ωB97M-V//PBE0-D3(BJ) gives the gas-phase reaction TaCl2(NMe2)3 → TaCl2(NMe2)2 + NMe2 (remark: not checked against measurements) a BDE at 298 K of 277.6 kJ/mol, a ΔG (298 K, 1 bar) of 220 kJ/mol, a ΔG (500 K, 1 bar) of 182 kJ/mol and a ΔG (700 K, 1 bar) of 145 kJ/mol.
r²SCAN+rVV10 predicts that tetrakis(dimethylamido)hafnium adsorbed on bare WC(0001), ending in W (A = 0.88 nm² per cell) has a nearest-neighbor distance from the molecule's N to surface W of 2.34 Å, a percentage elongation of the most stretched Hf-N bond of the adsorbate of 5 % and an adsorbate net charge from Bader analysis of -0.39 e.
r2SCAN predicts that an O atom (bonded to 2 Ga and 1 Zn at 1.84 to 1.91 Å) in glassy InGaZnO4 (no defects, quench #7) (remark: such values missed their lab check; a learned potential made the glass) has a NQCC C_Q for ¹⁷O of 4.38 MHz and an EFG asymmetry parameter η of 0.47.
transition-state theory on HSE06-D3(BJ)//r²SCAN+rVV10 gives the reaction O-[C4H12NSi]* + Hf(MeCp)2Me2 → O-Hf(MeCp)2Me* + [C4H12NSi]Me (Hf(MeCp)2Me2 = dimethylbis(methylcyclopentadienyl)hafnium) at a full inhibitor layer of bis(dimethylamino)dimethylsilane (bound by SiMe2(NMe2)2 + H* → SiC4H12N* + C2H7N; 1.7 per nm²), less one molecule per cell, on a-HfO2 with an OH site density of 6.7 sites/nm² (A = 1.19 nm², P = 10 Pa) (remark: not checked against measurements; an unconfirmed saddle; one patch of a glass that a learned potential made; other bonds change too; with estimated vibrations) a log10 of the net rate per site in s⁻¹ at 150 °C, ignoring competing reactions of -25.7, a log10 of the net rate per site in s⁻¹ at 250 °C, ignoring competing reactions of -18.8 and a log10 of the net rate per site in s⁻¹ at 350 °C, ignoring competing reactions of -15.9.
harmonic transition-state theory on rev-vdW-DF2 predicts that the reaction Ni(CH2CHCH2)* + H* → Ni* + CH3CHCH2* on Si-terminated NiSi2(111) (remark: this method missed its lab check on barriers; the saddle is only one stage's, and another may be higher; DFT didn't follow the whole path) has a 200 °C forward rate constant per site at unit coverages, log10(k/s⁻¹) of -8.1, a 300 °C forward rate constant per site at unit coverages, log10(k/s⁻¹) of -4.4, a 400 °C forward rate constant per site at unit coverages, log10(k/s⁻¹) of -1.7 and a log10 of the backward rate constant in site⁻¹ s⁻¹ at 300 °C and unit coverages of -2.3.
transition-state theory on optB88-vdW//r²SCAN+rVV10 gives the reaction Ru(dmbd)(CO)2* + H2 → RuH(CO)2(dmbd·H)* on β-Si3N4(0001) with 6.0 OH and 6.0 NH per nm², carrying the product of Ru(dmbd)(CO)3 → Ru(dmbd)(CO)2* + CO (A = 1.50 nm², P = 10 Pa) (remark: not checked against measurements; a lower path may exist; the saddle may be that of another motion; the slab has a lower form) a log10 of the surface reaction rate constant relative to the adsorbed state, k in s⁻¹, T = 250 °C of 6.6.
HSE06-D3(BJ)//r²SCAN+rVV10 predicts that the reaction O-H* + Zr(NMe2)4 → O-Zr(NMe2)3* + HNMe2 (Zr(NMe2)4 = tetrakis(dimethylamido)zirconium) at a full inhibitor layer of bis(dimethylamino)dimethylsilane (bound by SiMe2(NMe2)2 + H* → SiC4H12N* + C2H7N; 2.3 per nm²) on hydroxylated monoclinic ZrO2(-111), with 4.5 bridging OH per nm² (1.33 nm² cell) (remark: not checked against measurements; from a constrained structure, not a true saddle; the reference layer relaxed to a lower form) has a transition-state energy relative to the separated reactants of 4.62 eV, a transition-state energy relative to the adsorbed state of 5.32 eV and an increase in TS energy caused by the inhibitor, relative to the uninhibited surface, each at its best site of 7.42 eV.
PBEsol on HSE06 geometries predicts that C on Si's site next to interstitial H in 4H-SiC (P63mc) (4H polytype, charge 0, spin 1/2, on the hexagonal site of Si, about Cs symmetry, nucleus: C with 4 Si at 1.88 to 1.89 Å, 4.35 Å from the atom with the most spin, mean of 2 alike) has an isotropic HFCC for ¹³C of 22.3 MHz, a b(¹³C) (where A∥ = a + 2b) of 1.74 MHz and a spin density integrated over the atom's Voronoi cell of 0.020 electrons.
ωB97X-D3(BJ) predicts that gaseous GeMe3(OiPr)⁺ (doublet, cation of: isopropoxytrimethylgermane) has a Hirshfeld charge on Ge of 0.53 e, a Hirshfeld fragment charge per coordinated methyl group of 0.02 e, a q_Hirshfeld(OiPr) of 0.42 e, a net Hirshfeld spin population at the Ge site of 0.01, a Hirshfeld spin population per CH3 ligand of 0.02 and an OiPr spin population (Hirshfeld) of 0.94.
detailed balance with unit sticking on rev-vdW-DF2 gives Ir(EtCp)(cod) adsorbed on Al/Ir-terminated IrAl(110) (cod: 1,5-cyclooctadiene) (remark: this method missed its lab check on binding energies) a log10 k_des (s⁻¹) at 200 °C of 7.9, a log10 k_des (s⁻¹) at 300 °C of 9.6 and a log10 k_des (s⁻¹) at 400 °C of 10.8.
HSE06 predicts that interstitial H in a stack of amorphous Al2O3 between Pt(111) electrodes (1.1 Å from the electrode's outer plane at interface 1, 9.9×10¹³ per cm²) (remark: one site in one model; run without spin; only its sign was checked against measurements) has a ΔSBH for electrons (positive = increase in effective work function) of 0.00 eV.
r²SCAN+rVV10 gives the reaction B-O + HCl → B-Cl + H-O of one molecule with one B-O bond in BPSG with an atomic ratio B:P:Si = 3:2:14 (modeled as Si28B6P4O75) (at one 1.37 Å bond picked for a low transition state, with the attacked B bonded to 3 O, and the leaving O to 1 B and 1 Si at an angle of 127° to the bond, at the transition state) (remark: the glass is a bond-switching model; the attacked bond doesn't fully break) a net Bader charge of the boron atom under attack of 2.38 e, a net Bader charge on the departing O of -1.54 e, a Bader effective charge of the Cl atom originating from the molecule of -0.62 e and a q_Bader(transferred H) of 0.58 e.
PBEsol predicts that a single Cu adatom at a B-type step on Cu(111) with Zn in every other edge site (remark: the same calculation in r2SCAN+rVV10 missed its lab check on barriers; the added element's arrangement is assumed) has an upper-terrace surface diffusion activation energy, hop mechanism of 0.057 eV, an E_d for hopping along the lower side of the step edge of 0.383 eV, an activation energy for hopping down over the step edge, starting at the upper edge of 0.602 eV, a ΔE_ES for the hopping mechanism, E_TS(descent) − E_TS(terrace) of 0.531 eV, a step-edge exchange barrier for downward transport, referenced to the adatom at the upper edge of 0.136 eV and an ESB for descent by exchange (descent transition state relative to terrace transition state) of 0.064 eV.
HSE06 gives interstitial O in non-crystalline Ga-Zn oxide of metal ratio Ga:Zn = 1:1 (at a site where it rests at charge 0 as a peroxide ion, with O bonded to Zn at 2.02 Å, Ga at 2.04 Å, Zn at 2.25 Å, and O bonded to Zn at 1.99 Å, Zn at 2.02 Å) (remark: a learned potential made the glass; not checked against measurements, and a related check on crystals missed; a single hole may be bound too weakly; one site in one model) an effective electron–electron correlation energy U of -0.81 eV.
ωB97X-D3(BJ) gives the gas-phase addition MoO2F2 + SiH4 → MoH(O)(SiH3O)F2 a Si–H distance in the product (broken bond) of 2.95 Å, a Mayer bond order (MBO) of the cleaved Si–H bond in the product of 0.00, a Mo-H distance in the product (new bond) of 1.69 Å, a Mo-H Mayer BO (bond formed, product) of 0.93, a Si-O distance in the product (new bond) of 1.67 Å and a Si-O Mayer BO (bond formed, product) of 0.96.
rev-vdW-DF2 gives MoO2(NH2)* → MoO2* + NH2* on the Mo/N-terminated β-Mo2N(001) surface a Mo–N distance in the transition state, breaking bond of 3.06 Å, a modulus of the imaginary harmonic frequency of the transition structure on a rigid slab of 145 cm⁻¹, a transition-state net Bader charge of the adsorbate of -1.34 e and a zero-point energy correction to the forward activation energy of -0.05 eV.